Computed values

Crystal & Space group & Method & E$_{hull}$ [meV/atom] & Atomization energy per atom [eV/atom] & Theoretical density [g cm⁻³] & Formation energy per atom including spin-orbit coupling [eV/atom] \\
\hline
RbTlRhF6 & P312 & r2SCAN & 65 & 3.64 & 4.68 & -2.119 \\
SiPI & Pca21 & r²SCAN+rVV10 & 22 & 3.52 & 3.62 & -0.243 \\